ordered In0.6Ga0.4P0.4As0.6 [#160], ε_biax = +0.5% in the (0001) plane by r²SCAN+rVV10 -> volume per atom 25.0 Å3/atom